Simulation summary

CuCo2 (space group P-3m1)
functional: GGA-PBEsol
formation energy from the elements: 0.07 eV atom⁻¹

SrCuOS (space group Pmmm)
functional: GGA-PBE
formation energy from the elements: -1.19 eV atom⁻¹

SrAl2SnO6 (space group I-42m)
functional: MACE-MPA-0 (machine-learned potential)
formation energy from the elements: -2.55 eV atom⁻¹

TiTaC2 (space group P63mc)
functional: GGA-PBEsol
formation energy from the elements: -0.25 eV atom⁻¹

GaLuO3 (space group R-3)
functional: r2SCAN+D4
formation energy from the elements: -2.94 eV atom⁻¹

Mn2MoO6 (space group P42/mnm)
functional: PBE+U
formation energy from the elements: -1.98 eV atom⁻¹

Fe2CoPd (space group P4/mmm)
functional: PET-OMat-S (machine-learned potential)
formation energy from the elements: 0.03 eV atom⁻¹

VTaNb2N4 (space group P4/mmm)
functional: SevenNet-0 (machine-learned potential)
formation energy from the elements: -0.90 eV atom⁻¹

Mo6AlSi (space group Pm-3)
functional: DFT-LDA
formation energy from the elements: -0.32 eV atom⁻¹

NiFe (space group P4/nmm), started as Cmme
functional: DFT-LDA
remark: doubtful: it includes the strain energy of another functional's geometry
formation energy from the elements: 0.05 eV atom⁻¹

LaYTa2S8 (space group Cm)
functional: PET-OMat-S (machine-learned potential)
formation energy from the elements: -1.30 eV atom⁻¹

SrTi2ZrO6 (space group P4/mmm)
functional: GGA-PBEsol
formation energy from the elements: -2.88 eV atom⁻¹

Sr3Ru2SnO9 (space group Cmmm)
functional: GGA-PBE
formation energy from the elements: -1.90 eV atom⁻¹

KTlAl2H8 (space group Cmmm)
functional: RPBE
remark: doubtful
formation energy from the elements: 0.03 eV atom⁻¹

SrInAlO4 (space group R3m)
functional: GGA-PBEsol
formation energy from the elements: -2.35 eV atom⁻¹

PNbSb2O10 (space group Pm)
functional: GGA-PBEsol
formation energy from the elements: -1.71 eV atom⁻¹

Ge2ScGaTe5 (space group P3m1)
functional: DFT-LDA
formation energy from the elements: -0.42 eV atom⁻¹

Mo2SSe2Te (space group P3m1)
functional: rev-vdW-DF2
formation energy from the elements: -0.59 eV atom⁻¹

WRe3B8 (space group Imm2)
functional: GGA-PBEsol
formation energy from the elements: -0.44 eV atom⁻¹

Ga8Te3Se3S2 (space group Pm)
functional: PET-MAD-S 1.6+D3(BJ) (machine-learned potential)
formation energy from the elements: -0.60 eV atom⁻¹

CoPtSi2Ge2 (space group R-3m)
functional: PET-OMat-S (machine-learned potential)
formation energy from the elements: -0.32 eV atom⁻¹

W3Ge2Si4 (space group Cm)
functional: GGA-PBEsol
remark: doubtful: it includes the strain energy of another functional's geometry
formation energy from the elements: -0.27 eV atom⁻¹

LuYO2F2 (space group R3m)
functional: SevenNet-0 (machine-learned potential)
formation energy from the elements: -3.89 eV atom⁻¹

InBiSeTe2 (space group R3m)
functional: r2SCAN+rVV10+SOC
formation energy from the elements: -0.36 eV atom⁻¹

CaZn3O4 (space group Amm2)
functional: WC
remark: doubtful: it includes the strain energy of another functional's geometry
formation energy from the elements: -1.74 eV atom⁻¹

ZrTi2N3 (space group P-3m1), P3m1 order with 17% unlike pairs
functional: GGA-PBEsol
formation energy from the elements: -1.92 eV atom⁻¹

Ge3SSeTe (space group P3m1)
functional: GGA-PBE
formation energy from the elements: -0.16 eV atom⁻¹

GeSi5C6 (space group P3m1)
functional: GGA-PBEsol
remark: doubtful: it includes the strain energy of another functional's geometry
formation energy from the elements: -0.13 eV atom⁻¹

PbGe5 (space group I-4m2)
functional: PET-MAD-S 1.6 (machine-learned potential)
formation energy from the elements: 0.12 eV atom⁻¹

BeGeSb2 (space group R3m)
functional: GGA-PBE
formation energy from the elements: 0.09 eV atom⁻¹

Pt3S2Se4 (space group C2/m), C2/m order with 50% unlike pairs
functional: optB88-vdW
remark: doubtful: it includes the strain energy of another functional's geometry
formation energy from the elements: -0.39 eV atom⁻¹

MgCd2ZnO4 (space group R3m)
functional: DFT-LDA
formation energy from the elements: -1.59 eV atom⁻¹